Q: What does DD-r2SCAN give for Si on Al's site next to interstitial H in α-Al2O3 (R-3c) (net spin 0 μB at charge 0 and 1 μB at charge -1) (remark: such barriers missed their lab check, and real ones can be far lower)?
A: The Marcus capture barrier (electron capture at charge 0) is 0.07 eV.

Task: estimate the harmonic transition-state theory on rev-vdW-DF2 result for the SiH₃SiH₂–H bond-breaking step Si₂H₆* → SiH₃SiH₂* + H* on Ni-terminated δ-Ni₂Si(100) (b < a < c) with 5.7 Cl nm⁻² preadsorbed (1.05 nm² of surface per periodic cell) (remark: this method missed its lab check on clean surfaces' barriers; the barrier may be too high, as the path starts above the reactants' lowest state; the saddle has no imaginary mode on a rigid slab).
Answer: log10 of the reaction probability per collision from the gas (300 °C, if the layer doesn't block it) 0.0

Task: estimate the DD-PBE0 on HSE06 geometries result for Fe on a lattice site (Fe_{Ge}) in germanium (at the measured lattice, charge -2, spin 2, about D2d symmetry, nucleus: Fe with 4 Ge at 2.40 Å, part of the defect and with the most spin).
Answer: net spin on the atom (in its Voronoi cell) 3.224 electrons

Q: What does r2SCAN with HSE06 band edges give for a Re atom occupying a Hf lattice site (Re_{Hf}) in zircon-type hafnium silicate (remark: spin-orbit coupling matters here, and is left out; less sure for a partly filled d or f shell; the host's gap may be too narrow)?
A: The transition level above valence band (+3/+2) is 0.99 eV, the transition level below conduction band (+3/+2) is 6.26 eV, the transition level above valence band (+2/+1) is 2.09 eV, the transition level below conduction band (+2/+1) is 5.15 eV, the transition level above valence band (+1/0) is 3.14 eV and the transition level below conduction band (+1/0) is 4.10 eV.

Task: estimate the r2SCAN result for a freestanding 4.09 nm (110) film of tungsten disilicide (I4/mmm, No. 139) (conduction along [11̄1̄] at 300 K, 18 atomic planes thick) (remark: not checked against measurements).
Answer: ballistic conductance per width (Fermi level shifted by -0.2 eV) 11.9 G₀/nm, ballistic conductance per width (Fermi level shifted by -0.1 eV) 10.2 G₀/nm, ballistic conductance per width (Fermi level shifted by +0.1 eV) 11.6 G₀/nm and ballistic conductance per width (Fermi level shifted by +0.2 eV) 11.0 G₀/nm

Q: What does r2SCAN+rVV10 give for Sr-W co-doped m-Hf₀.₅Zr₀.₅O₂ (P21/c), 3.12 cat% Sr and 3.12 cat% W (zero external stress, random alloy modelled by one Hf₁₅Zr₁₅SrWO₆₄ SQS)?
A: The mean static permittivity (at fixed strain) is 19.4, the lowest principal static permittivity (at fixed strain) is 15.7, the middle principal static permittivity (at fixed strain) is 20.4 and the highest principal static permittivity (at fixed strain) is 22.0.

Task: estimate the HSE06 on r2SCAN geometries result for a Ga atom (bonded to 4 O; 3.55 Å from the defect) at an O vacancy holding one H (charge -1; as H on metal; the missing O was bonded to 2 In and 1 Ga; nearest metals Ga at 1.5 Å, In at 2.0 Å, In at 2.6 Å, In at 3.2 Å and Ga at 3.2 Å) in amorphous In-Ga-O with In:Ga = 2:1 (remark: such values missed their lab check; a learned potential made the glass; it may ionize in a larger cell; metals trap two of the electrons, and in HSE06 such forms are almost never as stable as charge +1).
Answer: quadrupole coupling C_Q of ⁷¹Ga 17.2 MHz

Q: What does dielectric-dependent range-separated hybrid r2SCAN give for OH on S's site in free-standing monolayer GeS (puckered)?
A: The most stable charge with Fermi level in mid gap is 0.00 e, the highest stable charge is 1 e and the lowest stable charge is -1 e.

Task: estimate the HSE06 on r2SCAN geometries result for a Ga atom (neighbours O at 1.82, 1.86, 1.88 and 1.89 Å; nearest metal Ga at 3.04 Å; 2.93 Å from the defect) at an O vacancy with one H 3.7 Å away (charge 0; as H on metal; the missing O was bonded to 3 Ga; the metals nearest to the vacant site are Ga at 1.7 Å, In at 2.2 Å, In at 2.3 Å, In at 3.0 Å and Ga at 3.4 Å) in amorphous In-Ga-O with In:Ga = 1:2 (remark: a learned potential made the glass; this form is never the stable one in HSE06).
Answer: net s spin on the atom (in its PAW sphere) 0.005 electrons, net p spin on the atom (in its PAW sphere) 0.005 electrons and net d spin on the atom (in its PAW sphere) 0.001 electrons

Task: estimate the r2SCAN result for a Ca atom occupying a Zr lattice site (Ca_{Zr}) in zirconium diboride (P6/mmm, No. 191) (remark: not checked against measurements; may not be converged with the cell's size).
Answer: solution energy (against bulk Ca and bulk Zr) 2.56 eV

Q: What does HSE06 on r2SCAN geometries give for an O atom (bonded to 1 Ga and 3 Zn at 1.91 to 2.05 Å) in amorphous indium gallium zinc oxide with an atomic ratio of In:Ga:Zn = 5:1:6 (defect-free, melt-quenched sample 7) (remark: such values missed their lab check; a learned potential made the glass)?
A: The quadrupole coupling C_Q of ¹⁷O is 2.63 MHz.

Task: estimate the PBEsol on HSE06 geometries result for F on O's site next to Sr on Hf's site in monoclinic HfO2 (P21/c) (charge 0, spin 1/2, on the O site with 3 Hf at a mean 2.08 Å, about C1 symmetry, nucleus: F with 2 Hf at 2.07 to 2.20 Å and 1 Sr at 2.30 Å, part of the defect, 3.09 Å from the atom with the most spin) (remark: this charge is never the stable one).
Answer: net spin on the atom (in its Voronoi cell) 0.000 electrons

Q: What does LAK on r2SCAN geometries give for Zn2SnO4 (P4122) with Si on 3.12% of the Zn sites (7.7×10²⁰ cm⁻³) (periodic array of neutral dopants, site beside 4 O, at the undoped r2SCAN lattice, site symmetry 2, no spin-orbit coupling) (remark: not checked against measurements; another form is close in energy, and other methods may prefer it)?
A: The number of free electrons per dopant is 2.

Task: estimate the HISS result for interstitial oxygen near the HfSiO₄/Si(001) heterointerface (0.8 Å into the Si from interface 2, the lower (001) face of Si against HfSiO4, bonded to 2 Si at charge 0, bonded to 1 Hf + 1 Si at charge -2) (remark: one site in one model; one charge is only metastable; includes a wider rearrangement of the stack; the defect moves or rebonds away from this site; its depth differs with its charge; the same calculation in HSE06 missed its lab check).
Answer: transition level above valence band of Si (0/-2) 1.50 eV

Q: What does PBE0-D3(BJ)//ωB97X-D3(BJ) give for the gas-phase oxygen transfer Pt(CH2CHCH2)2 + N2O → PtO(CH2CHCH2)2 + N2 (remark: the same calculation in ωB97M-V missed its lab check on activation energies; a far lower saddle may exist)?
A: The activation enthalpy at 298 K (from separated reactants, singlet path) is 212.9 kJ/mol.

Task: estimate the RPBE//rev-vdW-DF2 result for the reaction MoO2(acac)2(g) + 6 SiH4(g) → Mo(s) + 10/3 CH3CCH(g) + 6 SiO(g) + 37/3 H2(g) (acac: acetylacetonate) (remark: this method missed its lab check, putting depositions too far uphill).
Answer: electronic reaction energy 12.43 eV, reaction free energy with each gas at 1 bar (200 °C) 1.67 eV, reaction free energy with each gas at 1 bar (300 °C) -0.35 eV and reaction free energy with each gas at 1 bar (400 °C) -2.38 eV